Calculated properties

crystal & case & functional & remark & lg θ$_{eq}$ for molecular adsorption at 250 °C, with no reactions considered \\
\hline
clean (110) facet of W & NH3 adsorbed on a full inhibitor layer of aniline (bound by aniline → C6H6N* + ½ H2; 2.7 per nm²), 1.48 nm² cell, gas at 10 Pa & transition-state theory on optB88-vdW//r²SCAN+rVV10 & r2SCAN+rVV10 missed its lab check on layers' densities and losses; includes a rearrangement of the surface & -10.3 \\
clean (110) facet of Mo & tricarbonyl(cycloheptatriene)molybdenum adsorbed on a full inhibitor layer of acetic acid (bound by AcOH → C2H3O* + O* + ½ H2; 3.9 per nm²), 1.54 nm² cell, gas at 10 Pa & transition-state theory on r²SCAN+rVV10 & not checked against measurements; with estimated vibrations & -6.9 \\
TiN(111), with a full layer of NH in the places of the next N & tetrakis(ethylmethylamido)hafnium adsorbed, 1.47 nm² cell, gas at 10 Pa & transition-state theory on rev-vdW-DF2//r²SCAN+rVV10 & not checked against measurements & -8.7 \\
a-HfO$_2$ with a surface OH coverage of 6.7 per nm² & trimethylgallium adsorbed on a full inhibitor layer of aniline (bound by aniline + OH* → C6H6N* + H2O; 4.2 per nm²), 1.19 nm² cell, gas at 10 Pa & transition-state theory on HSE06-D3(BJ)//r²SCAN+rVV10 & not checked against measurements; one patch of a glass that a learned potential made; with estimated vibrations & -7.2 \\
(101) surface of α-cristobalite SiO$_2$ at a coverage of 4.9 NH$_2$ nm⁻² & tricarbonyl(trimethylenemethane)ruthenium adsorbed, 1.63 nm² cell, gas at 10 Pa & transition-state theory on optB88-vdW//r²SCAN+rVV10 & not checked against measurements; the slab has a lower form; the surface is metastable, as it has a lower form & -7.2 \\
bare Ru(0001) & tetrakis(dimethylamido)hafnium adsorbed on a full inhibitor layer of p-toluidine (bound by toluidine → C7H8N* + ½ H2; 1.9 per nm²), less one molecule per cell,, 1.57 nm² cell, gas at 10 Pa & transition-state theory on optB88-vdW//r²SCAN+rVV10 & not checked against measurements; with estimated vibrations & -0.4 \\
clean (111) facet of Cu & bis(ethylcyclopentadienyl)ruthenium adsorbed on a full inhibitor layer of 1,2-ethanedithiol (bound by ethanedithiol → C2H5S2* + ½ H2; 6.1 per nm²), less one molecule per cell,, 1.48 nm² cell, gas at 10 Pa & transition-state theory on r²SCAN+rVV10 & not checked against measurements; the reference layer relaxed to a lower form; with estimated vibrations & -7.2 \\